1. diamond cubic silicon, substitutional In adjacent to substitutional Te (In_{Si}–Te_{Si}), 0 charge state, S = 1/2, near-C3v symmetry: PBEsol on HSE06 geometries (remark: the cell is far too small for this state) total spin population on the In atoms 0.01 electrons, total spin population on the Si atoms 0.96 electrons, total spin population on the Te atoms 0.03 electrons
2. zincblende indium(III) phosphide, P antisite on the In site adjacent to a substitutional Si impurity at the In site (P_{In}–Si_{In}), spin-1/2 center with charge +2, near-Cs symmetry: r2SCAN on HSE06 geometries total spin population on the In atoms 0.09 electrons, total spin population on the P atoms 0.87 electrons, total spin population on the Si atoms 0.04 electrons